Formula, Symmetry, Theory, Absorption cross section per unit volume of a small sphere in water from 400 to 700 nm [μm²/μm³], Absorption cross section per unit volume of a small sphere in water from 700 to 1350 nm [μm²/μm³]
cubic Al12Mg17, "I-43m, No. 217", r2SCAN, 5.2, 1.6
orthorhombic BiY3Te2, "Immm, No. 71", r²SCAN+rVV10, 13, 21
ScCd2Sn, P4/mmm, r2SCAN, 16, 3.6
monoclinic PtY4Te2Se, "P2/m, No. 10", r²SCAN+rVV10, 12, 14
cubic Co7Y4Si6, "Im-3m, No. 229", r2SCAN, 17, 4.3
tetragonal Sn4NbTi, "I4/mcm, No. 140", r2SCAN, 12, 5.3
tetragonal PdTi4Si, "P4/mcc, No. 124", r2SCAN, 15, 4.4
InSb-IV, "Cmcm, No. 63", r²SCAN+rVV10, 8.5, 3.1
rhombohedral IrRuLa6, "R-3, No. 148", r2SCAN, 19, 5.2
hexagonal In6Sr2Ba, "P6/mmm, No. 191", r2SCAN, 15, 7.1
rhombohedral Al3Pd4Hf, "R-3m, No. 166", r2SCAN, 21, 7.5
tetragonal Rh2KSbAs, "I4mm, No. 107", r2SCAN, 15, 7.1
tetragonal MoHf2, "I4/mmm, No. 139", r2SCAN, 12, 6.2
hexagonal Nb2Zr3Ge3, "P6_3/mcm, No. 193", r2SCAN, 14, 4.3
Mg6CuAu5, Cmmm, r2SCAN, 8.2, 2.2
orthorhombic IrRhMg2O8, "Cmmm, No. 65", r2SCAN, 24, 5.0
Mg2NiRh2PdZn2, P-4m2, r2SCAN, 20, 5.8
tetragonal GaZnLa2, "P4/mmm, No. 123", r2SCAN, 17, 3.8
tetragonal In2PtRhLa, "P4/nmm, No. 129", r2SCAN, 21, 6.1
monoclinic Ag3Mg9Sr, "C2/m, No. 12", r2SCAN, 16, 2.6
Sr3Si5, Cmcm, r2SCAN, 13, 7.0
orthorhombic Zn4PdNiLa2, "Amm2, No. 38", r2SCAN, 15, 6.0
orthorhombic SnCu2Te3, "Imm2, No. 44", r²SCAN+rVV10, 10, 5.9
LaY3S4, Cmmm, r2SCAN, 63, 3.5
FeNi2, Cmcm, r2SCAN, 14, 4.1
SrPdAl9, P63/mmc, r2SCAN, 8.0, 2.9
rhombohedral V3TiLi2O8, "R-3m, No. 166", r²SCAN+U, 3.9, 6.7
trigonal MgBi2Ba3O9, "P-3m1, No. 164", r2SCAN, 6.1, 3.0
Ba5Pd6, Cmmm, r2SCAN, 18, 7.0
YPdZn, Pnma, r2SCAN, 23, 4.7
monoclinic ZrTeS, "Pm, No. 6", r²SCAN+rVV10, 13, 6.6
La3NiZn3, Imm2, r2SCAN, 21, 4.8